Simulation summary

crystal; symmetry; method; remark; longitudinal speed of sound in a polycrystal [km/s]; transverse speed of sound in a polycrystal [km/s]; elastic Debye temperature [K]
Ga3InO8Sr2; R-3m, No. 166; DFT-PBEsol; -; 5.601; 2.286; 326.6
Fe5Mn2; P-1, No. 2; DFT-PBEsol; -; 6.714; 3.557; 536.6
Mn2O8Sn3; C2/m, No. 12; DFT-PBEsol; -; 5.421; 2.468; 353.5
RuRhCo; I4mm; DFT-PBEsol; -; 6.577; 3.803; 543.2
NbIrPb; F-43m; DFT-HSE06; -; 4.497; 2.229; 272.5
Al4As2GaInSb4; Cm, No. 8; PET-OMAD-S (machine-learned potential); -; 4.426; 2.474; 270.8
CsSSe2V; P-1, No. 2; DFT-PBEsol; -; 2.600; 1.437; 157.0
Hf6InPbZn4; I4/mmm, No. 139; DFT-r2SCAN; -; 3.836; 2.045; 253.9
Cu2MnNi; I-4m2, No. 119; DFT-PBEsol; -; 5.599; 2.965; 438.3
CsFeI3; C2/m, No. 12; DFT-r2SCAN; -; 1.845; 1.002; 94.19
CuFe2Pd6; Fmmm, No. 69; DFT-r2SCAN; -; 4.859; 2.296; 318.3
Ti5FeN6; C2/m; DFT-PBEsol; not the ground state; 9.602; 5.600; 881.0
Li2O6RuSn; Pnn2, No. 34; DFT-PBEsol; -; 5.588; 3.006; 452.6
NbNi2Si2Ta; Pmn21, No. 31; DFT-PBEsol; -; 6.277; 3.342; 470.5
Al2GaPSb2; Imm2, No. 44; DFT-PBEsol; -; 4.989; 2.820; 316.1
Ca4Po3Te; Pm-3m, No. 221; GAM; -; 3.201; 1.868; 185.5